DFT results

| crystal | space group | functional | result |
|---|---|---|---|
| triclinic calcium silver fluoride (CaAgF6) | P-1, #2 | DFT-r2SCAN | electron mass (at 10° from [111]) 5.1 m_e; electron mass (at 7° from [01−1]) 6.7 m_e; electron mass (at 21° from a) 48 m_e |
| trigonal magnesium ruthenium fluoride (MgRuF6) | P-31c, #163 | DFT-r2SCAN | electron mass (in the ab plane) 12 m_e |
| CuMn2(AsO4)2 | P-1 | r2SCAN+U | electron mass (at 11° from [110]) 2.5 m_e; electron mass (at 16° from [1−10]) 9.4 m_e |
| K2ZnCl2F2 | I4/mmm | DFT-r2SCAN | electron mass (in the ab plane) 0.58 m_e; electron mass (along c) 0.42 m_e |
| monoclinic C18H14N2 | P21, #4 | r2SCAN+rVV10 | electron mass (at 3° from the normal to the ab plane) 4.2 m_e; electron mass (along b) 20 m_e |
| monoclinic BaCl2·2H2O | P21/c, #14 | DFT-r2SCAN | electron mass (at 8° from [10−1]) 0.43 m_e; electron mass (across that direction) 0.42 m_e |
| orthorhombic Cs2RuBr2F4 | Fmmm, #69 | r2SCAN+rVV10 | electron mass (along a) 6.0 m_e; electron mass (along b) 21 m_e |
| trigonal rubidium thallium nickel bromide (RbTlNiBr6) | P312, #149 | r2SCAN+U+rVV10 | electron mass (in the ab plane) 0.87 m_e; electron mass (along c) 1.1 m_e |
| monoclinic manganese tin oxide (Mn5SnO8) | C2, #5 | r2SCAN+U | electron mass (at 16° from the normal to the bc plane) 0.39 m_e; electron mass (at 16° from c) 0.41 m_e; electron mass (along b) 0.42 m_e |
| monoclinic K2Sc2TeS6 | C2/m, #12 | r2SCAN+rVV10 | electron mass (along b) 2.5 m_e; electron mass (at 13° from a) 3.8 m_e; electron mass (at 13° from the normal to the ab plane) 7.5 m_e |
| KAg2CeCl8 | P-1 | r2SCAN+rVV10 | electron mass (at 3° from a) 0.63 m_e; electron mass (at 17° from [111]) 19 m_e |
| monoclinic BaSb2F8 | C2/m, #12 | r2SCAN+rVV10 | electron mass (at 11° from the normal to the bc plane) 0.77 m_e; electron mass (at 11° from c) 0.78 m_e; electron mass (along b) 2.2 m_e |